Computed values

With DFT (PBE), we obtain for Si2CO6 (space group C2) (uniaxially strained by +2% along [010], zero transverse strain) a mean nearest-neighbour distance of 1.498 Å, a smallest first-neighbour distance of oxygen of 1.397 Å and a maximum distance from O to its first-shell neighbors of 1.627 Å. Calculations on a 2D sheet of SnCdSSe (lattice parameters set to SnGeSSe values) with DFT-LDA (remark: doubtful) yield a mean nearest-neighbour distance of 2.562 Å and a mean Cd-site bond distance (CN = 3) of 2.538 Å. With DFT (PBEsol), we obtain for ScGaO3 (space group C2/m) (lattice parameters set to InGaO3 values) a mean nearest-neighbour distance of 1.978 Å and a mean Sc-site bond distance (CN = 6) of 2.158 Å. With DFT (PBE), we obtain for HfZrNi6 (space group P-6m2) (uniaxially strained by +3% along [11-20], zero transverse strain) a mean nearest-neighbour distance of 2.546 Å, a smallest first-neighbour distance of nickel of 2.498 Å and a maximum distance from Ni to its first-shell neighbors of 2.936 Å. With DFT (PBEsol), we obtain for GeWO5 (space group Pm) (lattice parameters set to SnWO5 values) a mean nearest-neighbour distance of 1.839 Å and a mean Ge-site bond distance (CN = 5) of 2.003 Å. With PBE+D3(BJ), we obtain for BiSb3Se2Te3S (space group Cm) (under +3.6% shear between [010] and [100]) a mean nearest-neighbour distance of 2.862 Å, a smallest first-neighbour distance of selenium of 2.752 Å and a maximum distance from Se to its first-shell neighbors of 2.893 Å. With DFT (PBE), we obtain for La2YSc3O9 (space group P-3m1) (lattice parameters set to La2YAl3O9 values) a mean nearest-neighbour distance of 2.034 Å and a mean Sc-site bond distance (CN = 6) of 1.890 Å. With DFT (PBEsol), we obtain for In3GaAs4 (space group P3m1) (on the lattice of In3GaP4) a mean nearest-neighbour distance of 2.477 Å and a mean As-site bond distance (CN = 4) of 2.501 Å. Calculations on B2 AlNi (space group Pm-3m) (+4.5% (111) biaxial strain, out-of-plane dimension fixed) with DFT (PBE) yield a mean nearest-neighbour distance of 2.505 Å, a smallest first-neighbour distance of nickel of 2.505 Å and a maximum distance from Ni to its first-shell neighbors of 2.606 Å. With DFT (PBE), we obtain for Hf2N (space group P4_2/mnm) (uniaxially strained by +3% along [001], zero transverse strain) a mean nearest-neighbour distance of 2.230 Å, a smallest first-neighbour distance of nitrogen of 2.230 Å and a maximum distance from N to its first-shell neighbors of 2.282 Å. With DFT (PBE), we obtain for a 2D sheet of HgSiCSe (under an in-plane biaxial strain of +6%) a mean nearest-neighbour distance of 2.139 Å, a thickness t measured between outermost atomic centres of 3.150 Å, a smallest first-neighbour distance of mercury of 2.365 Å and a maximum distance from Hg to its first-shell neighbors of 2.365 Å. With DFT (PBEsol), we obtain for BaPbZr2O6 (space group I4mm) (+1.6% biaxial strain in the (001) plane, other dimensions held) a mean nearest-neighbour distance of 2.198 Å, a smallest first-neighbour distance of oxygen of 2.019 Å and a maximum distance from O to its first-shell neighbors of 2.190 Å. With DFT (r2SCAN), we obtain for HfTiN2 (space group P4/mmm) (+2.4% shear strain between [100] and [001]) a mean nearest-neighbour distance of 2.198 Å, a smallest first-neighbour distance of hafnium of 2.198 Å and a maximum distance from Hf to its first-shell neighbors of 2.200 Å. With DFT (r2SCAN), we obtain for HgZn5Te6 (space group Cm) (-3% (100) biaxial strain, out-of-plane dimension fixed) a mean nearest-neighbour distance of 2.602 Å, a smallest first-neighbour distance of tellurium of 2.577 Å and a maximum distance from Te to its first-shell neighbors of 2.769 Å. Calculations on NaAg7O4 (space group R-3m) (lattice parameters set to CuAg7O4 values) with DFT (r2SCAN) yield a mean nearest-neighbour distance of 2.049 Å and a mean Na-site bond distance (CN = 2) of 2.097 Å. With DFT (PBE), we obtain for Sc3InN4 (space group R-3m) (uniaxially strained by +1.5% along [1-100], zero transverse strain) a mean nearest-neighbour distance of 2.273 Å, a smallest first-neighbour distance of indium of 2.333 Å and a maximum distance from In to its first-shell neighbors of 2.351 Å. With DFT (PBEsol), we obtain for ScZnAlO4 (space group R3m) (-3.6% (0001) biaxial strain, out-of-plane dimension fixed) a mean nearest-neighbour distance of 1.880 Å, a smallest first-neighbour distance of zinc of 1.899 Å and a maximum distance from Zn to its first-shell neighbors of 1.926 Å. Calculations on Sc2GaAl (space group Cmmm) (lattice parameters set to Ti2GaAl values) with DFT (PBE) yield a mean nearest-neighbour distance of 2.806 Å and a mean Sc-site bond distance (CN = 12) of 2.826 Å. Calculations on BaSrF4 (space group Pmn2_1) (under +3.6% shear between [010] and [100]) with DFT (PBE) yield a mean nearest-neighbour distance of 2.517 Å, a smallest first-neighbour distance of strontium of 2.456 Å and a maximum distance from Sr to its first-shell neighbors of 2.716 Å. With DFT (PBEsol), we obtain for HfZr2N3 (space group I4/mmm) (+2% (100) biaxial strain, out-of-plane dimension fixed) a mean nearest-neighbour distance of 2.274 Å, a smallest first-neighbour distance of nitrogen of 2.258 Å and a maximum distance from N to its first-shell neighbors of 2.350 Å. Calculations on Ir2Co3 (space group Immm) (-2.25% (001) biaxial strain, out-of-plane dimension fixed) with DFT (PBE) yield a mean nearest-neighbour distance of 2.450 Å, a smallest first-neighbour distance of cobalt of 2.365 Å and a maximum distance from Co to its first-shell neighbors of 2.775 Å. With DFT (PBEsol), we obtain for CrNiSb (space group P-62m) (+1% (0001) biaxial strain, out-of-plane dimension fixed) a mean nearest-neighbour distance of 2.567 Å, a smallest first-neighbour distance of antimony of 2.492 Å and a maximum distance from Sb to its first-shell neighbors of 2.755 Å. Calculations on YIn5N6 (space group P2/m) (lattice parameters set to YSc5N6 values) with DFT (PBEsol) yield a mean nearest-neighbour distance of 2.249 Å and a mean In-site bond distance (CN = 6) of 2.265 Å. With DFT (r2SCAN), we obtain for a sheet of Bi2S3 a mean nearest-neighbour distance of 2.781 Å, a thickness t measured between outermost atomic centres of 6.608 Å, a unit-cell parameter a of 4.028 Å and an avg. 1NN shell distance (S site) of 2.858 Å. With DFT-LDA, we obtain for V2AlO4 (space group Fd-3m) (+6.75% shear strain between [110] and [001]) a mean nearest-neighbour distance of 1.815 Å, a smallest first-neighbour distance of vanadium of 2.004 Å and a maximum distance from V to its first-shell neighbors of 2.026 Å. With DFT (PBE), we obtain for Zr3TiN4 (space group R-3m) (+1.8% shear strain between [1-100] and [0001]) a mean nearest-neighbour distance of 2.236 Å, a smallest first-neighbour distance of zirconium of 2.264 Å and a maximum distance from Zr to its first-shell neighbors of 2.304 Å. Calculations on WMoO5 (space group Amm2) (-1.5% biaxial strain in the (100) plane, other dimensions held) with DFT (PBE) yield a mean nearest-neighbour distance of 1.893 Å, a smallest first-neighbour distance of molybdenum of 1.872 Å and a maximum distance from Mo to its first-shell neighbors of 2.174 Å. Calculations on HfZr5Ti4Si6 (space group Amm2) (+3% (001) biaxial strain, out-of-plane dimension fixed) with DFT (PBE) yield a mean nearest-neighbour distance of 2.735 Å, a smallest first-neighbour distance of silicon of 2.725 Å and a maximum distance from Si to its first-shell neighbors of 3.213 Å. With DFT (PBE), we obtain for Ru2Cu5Al5 (space group R3) (+2% (0001) biaxial strain, out-of-plane dimension fixed) a mean nearest-neighbour distance of 2.557 Å, a smallest first-neighbour distance of ruthenium of 2.518 Å and a maximum distance from Ru to its first-shell neighbors of 2.800 Å. Calculations on Mn3Co3Sn2 (space group P-4m2) (lattice parameters set to Mn3Co3Ga2 values) with DFT (PBEsol) yield a mean nearest-neighbour distance of 2.507 Å and a mean Sn-site bond distance (CN = 12) of 2.542 Å. Calculations on a sheet of TaSSe (+4% biaxial strain in its plane) with DFT (PBE) yield a mean nearest-neighbour distance of 2.560 Å, a thickness t measured between outermost atomic centres of 3.152 Å, a smallest first-neighbour distance of tantalum of 2.513 Å and a maximum distance from Ta to its first-shell neighbors of 2.655 Å. Calculations on Fe2PBi (space group P-6m2) (under 7.5 GPa) with DFT (PBE) yield a mean nearest-neighbour distance of 2.377 Å.